| compound | system | theory | remark | molecular E_ads, negative for exothermic adsorption [eV] |
|---|---|---|---|---|
| clean (110) surface of tungsten | tris(dimethylamino)silane adsorbed on a full inhibitor layer of (dimethylamino)trimethylsilane (bound by SiMe3(NMe2) → SiC5H14N* + ½ H2; 2.0 per nm²), 1.48 nm² of surface per supercell | rev-vdW-DF2//r2SCAN+rVV10 | not checked against measurements | -0.58 |
| F/TiN(111) (1 ML, adsorbed at the next-layer N sites) | HfCl4 adsorbed, 0.93 nm² of surface per supercell | r2SCAN+rVV10 | not checked against measurements | -0.44 |
| a-SiO2 slab with 4.1 surface OH per nm² | methoxo(methyl)bis(methylcyclopentadienyl)hafnium adsorbed on a full inhibitor layer of (dimethylamino)trimethylsilane (bound by SiMe3(NMe2) + H* → SiC3H9* + C2H7N; 2.8 per nm²), less one molecule per cell,, 1.45 nm² of surface per supercell | HSE06-D3(BJ)//r2SCAN+rVV10 | not checked against measurements; one patch of a glass that a learned potential made; the slab has a lower form | -1.04 |
| amorphous Al2O3 with 7.2 OH per nm² | MoCl5 adsorbed on a full inhibitor layer of aniline (bound by aniline + OH* → C6H6N* + H2O; 4.5 per nm²), 1.11 nm² cell | rev-vdW-DF2//r2SCAN+rVV10 | not checked against measurements; one patch of a glass that a learned potential made; the slab has a lower form | -0.56 |
| clean (0001) surface of ruthenium | MoO2Cl2 adsorbed, 1.01 nm² of surface per supercell | r2SCAN+rVV10 | the adsorbed molecule has a nearly broken bond | -3.66 |
| clean (110) surface of molybdenum | (diisopropylamino)silane adsorbed, 1.12 nm² of surface per supercell | r2SCAN+rVV10 | - | -3.29 |
| bare Pt(111) | bis(cyclopentadienyl)dimethylhafnium adsorbed, 1.07 nm² cell | RPBE//r2SCAN+rVV10 | not checked against measurements; a lower, reacted state exists; its electronic state is in doubt | 0.80 |
| a-HfO2 slab with 6.7 surface OH per nm² | trichloro(cyclopentadienyl)hafnium adsorbed, 1.19 nm² of surface per supercell | r2SCAN+rVV10 | not checked against measurements; one patch of a glass that a learned potential made | -2.40 |
| a-Si3N4 slab terminated by NH2 (4.3 nm⁻²) and NH (4.3 nm⁻²) | BCl3 adsorbed, 1.16 nm² of surface per supercell | ωB97M-V//r2SCAN+rVV10 | not checked against measurements; includes a surface proton's move; one patch of a glass that a learned potential made; the slab has a lower form | -1.88 |
| clean (111) surface of copper | MoOF4 adsorbed, 0.88 nm² of surface per supercell | optB88-vdW//r2SCAN+rVV10 | not checked against measurements | -0.74 |
| a-MoO3 with 4.1 OH/nm² (Mo native oxide model) | MoO2Cl2 adsorbed, 1.46 nm² of surface per supercell | ωB97M-V//r2SCAN+rVV10 | not checked against measurements; one patch of a glass that a learned potential made | -0.69 |
| monoclinic ZrO2(-111), hydroxylated (4.5 bridging OH per nm²) | tricarbonyl(trimethylenemethane)ruthenium adsorbed on a full inhibitor layer of (dimethylamino)trimethylsilane (bound by SiMe3(NMe2) + H* → SiC3H9* + C2H7N; 3.0 per nm²), 1.33 nm² of surface per supercell | rev-vdW-DF2//r2SCAN+rVV10 | not checked against measurements | -0.39 |